{"compound": "amorphous Si2N2O slab with 1.7 NH2, 3.4 OH and 3.4 NH per square nanometre, after adsorbing 6.8 HF per square nanometre", "system": "lateral cell area of 1.18 nm²", "method": "r2SCAN+rVV10", "remark": "a rebuilt layer, which a real surface needn't reach; from a provisional projection; one patch of a glass that a learned potential made; the starting surface has a lower form", "mean F-Si ICOHP (added F bonded to 1 Si) [eV]": -8.88, "mean F-Si bond order ICOBI (added F bonded to 1 Si)": 0.66}